O-vacancy defect near the SiO₂–4H-SiC(11̄00) interface, site in the amorphous SiO₂ film, 0.4 Å off interface 1, CN = 2 (Si) by HSE06 hybrid DFT (remark: one site in one model; this method missed its lab check) => A_iso(29Si) of the atom with the highest spin population, q = +1 -124.3 MHz